DFT results

Calculations on a B-on-C substitution (BC) (site 2 of 3) in 6H-silicon carbide (P63mc, #186) (1 out of 24) with DFT (PBE) yield a unit-cell parameter a of 3.099 angstrom, a cell length c of 15.27 angstrom, a ⟨d⟩ from the doped site to its 4 NNs of 1.953 angstrom and a volume change per atom of 0.914 %.